Calculated properties

1. zircon-type scandium phosphate [No. 141]: DFT (PBE) shear modulus μ 77 GPa, elastic modulus (E) 196 GPa